Simulation summary

monoclinic HfSn2S4Se2 (Cm) by rVV10 (remark: without LO-TO splitting) -> highest Γ-point phonon frequency 306 cm⁻¹